- orthorhombic ordered Sc0.2Al0.8N (space group Immm), biaxial ε∥ = -3.6%, (001) plane: PBEsol average electron effective mass 0.45 mₑ
- Ba3Au2P4 (space group C2/m): HSE06 E_f -0.86 eV per atom
- trigonal AlB2N2Sb (space group P3m1), lattice fixed to that of AlB2N2As: r²SCAN average DOS within approximately ±0.2 eV of the Fermi level 0.142 states/eV per atom
- hexagonal YPd2Al intermetallic (space group P63/mmc), +2% equibiaxial strain in (0001), other strain components zero: HSE06 theoretical band gap 0.00 eV